Mg6InBi5 (P-1), (010) surface, 6.5 Å film
functional: vdW-DF-cx
remark: doubtful: it includes the strain energy of another functional's geometry
E_surf: 0.66 J m⁻²

Ba3Si2As4 (C2/c), (001) surface, 12.9 Å film
functional: DFT (LDA)
remark: doubtful: it includes the strain energy of another functional's geometry
E_surf: 0.50 J m⁻²

(100)-oriented RhCaSiN surface (P4/nmm), film thickness 7.7 Å
functional: DFT-r2SCAN
E_surf: 1.47 J m⁻²

(001)-oriented VGe surface (P213), film thickness 4.8 Å
functional: DFT-r2SCAN
E_surf: 1.55 J m⁻²

(101)-oriented ordered Nb2W2.5Mo0.5 surface (P4/mmm), film thickness 12.5 Å
functional: optPBE-vdW
remark: doubtful: it includes the strain energy of another functional's geometry
E_surf: 3.46 J m⁻²

(110)-oriented Ag3Zr2 surface (I4/mmm), film thickness 7.1 Å
functional: DFT-HSE06
remark: doubtful: it includes the strain energy of another functional's geometry
E_surf: 1.50 J m⁻²

(101)-oriented Ga2AgPt2 surface (P4/mbm), film thickness 10.5 Å
functional: PET-MAD-S 1.6 (machine-learned potential)
E_surf: 1.28 J m⁻²

(100)-oriented Ta2Zr3C5 surface (C2/m), film thickness 4.7 Å
functional: r2SCAN+SOC
remark: doubtful: it includes the strain energy of another functional's geometry
E_surf: 4.32 J m⁻²